AM05 predicts that scandium tantalate in I-4m2, tetragonal (-3% axial strain in the [100] direction) has a CBM effective mass of 0.47 m_0.

SevenNet-l3i5 (machine-learned potential) gives KMoS2 in P-1, triclinic (remark: doubtful) an enthalpy of formation of -0.88 eV/atom.

DFT-PBE gives hcp cadmium in P63/mmc, hexagonal ((0001) in-plane biaxial strain of +1%) a ⟨v_F⟩ of 11.78 10⁵ m/s and a ⟨σ_∥⟩ (tension positive) of 0.863 GPa.

DFT-r2SCAN gives In2TeS in R-3m, rhombohedral a density of states within about 0.2 eV of the Fermi energy of 0.474 states/eV per atom and a ⟨v_F⟩ of 7.343 10⁵ m/s.